crystal  space group  system  functional  remark  work function [eV]
Ni2AgSi (nickel silver silicide)  -  (110) thin film, thickness t ≈ 8 Å (ordered-cell indices)  PBEsol  -  4.64
AgSn intermetallic  I4/m  (100) slab, d_slab = 15.9 Å  LDA  -  4.40
Pt2NiCu3 intermetallic  I41/amd  (001) slab, d_slab = 11.0 Å  PBEsol  -  5.38
Ca3Pd4Bi2  C2/m  (110) surface, 8.4 Å film  r2SCAN  -  3.56
Ti2TaGe2 (titanium tantalum germanide)  P4/mbm  (100) slab, d_slab = 6.8 Å  r2SCAN  -  4.16
Ni6SnTe2 (nickel tin telluride)  I4mm  (100) slab, d_slab = 5.6 Å  HSE06  -  4.61
Pd2AgSn intermetallic  Fm-3m  (110) slab, d_slab = 9.0 Å  HSE12  -  4.70
NiAu5Cu6 intermetallic  Cmmm  (010) slab, d_slab = 17.5 Å  PBEsol  -  5.01
(110) Sc4Te4Se surface  C2/m  d_slab = 11.3 Å  r2SCAN  -  3.73
BaZn2AlSn intermetallic  I4mm  (100) slab, d_slab = 6.9 Å  r2SCAN  -  3.57
La5RuTe4 (lanthanum ruthenium telluride)  -  (001) thin film, about 10 Å thick, orientation given in the ordered crystal's axes, with iridium in place of the outermost ruthenium  PBEsol  -  3.22
Sc2RuIr  -  (110) film, about 9 Å thick  LDA  -  4.41
(001) pentamagnesium digallide surface  C2/c  d_slab = 11.3 Å  r2SCAN  -  3.88
Ba2RhNi2  R-3m  (11-20) surface, 6.3 Å film  r2SCAN  -  2.40
HfNiP (hafnium nickel phosphide)  P63/mmc  (11-20) slab, d_slab = 3.7 Å  LDA  -  4.47
Ni2GaGe2 (nickel gallium germanide)  Pmmn  (100) slab, d_slab = 8.0 Å  HSE06  doubtful  4.65